r2SCAN + SOC run on K2Na3TlO4 (space group Pnnm) finished: band gap Eg including spin-orbit coupling (r2SCAN) = 1.83 eV
r2SCAN + SOC run on C24H38N2O4 (space group P-1, no. 2) finished: band gap Eg including spin-orbit coupling (r2SCAN) = 3.19 eV
r2SCAN + SOC run on Sn2PaK3O6 (space group P-3m1, no. 164) finished: band gap Eg including spin-orbit coupling (r2SCAN) = 2.67 eV
r2SCAN + SOC run on CuCeLiS3 (space group P21/m, no. 11) finished: band gap Eg including spin-orbit coupling (r2SCAN) = 0.31 eV